Si(100)-(2×1) with the dangling bond of every dimer atom saturated by one Cl, surface Si atom (bonded to Cl and 2 Si, and to C of the adsorbate; 1.8 Å below the adsorbate-free surface's top heavy atom) beside reacted butanal (inserted into a surface Si-Si bond), coverage 0.85 per nm² / PBEsol ΔSCF on r2SCAN+rVV10 geometries (remark: other products may be lower) / Si 2p3/2 core-electron binding energy (CEBE) from the adsorbate-free substrate's vacuum level on a scale anchored to one measured line: 105.73 eV / Si 2p3/2 BE shift from the substrate signal: 0.72 eV